Simulation summary

formula	symmetry	theory	average Bader volume of Ba [Å^3]	average Bader volume of Zn [Å^3]	average Bader volume of In [Å^3]
monoclinic In3ZnBa2	Cm	r2SCAN	29.8	25.7	33.6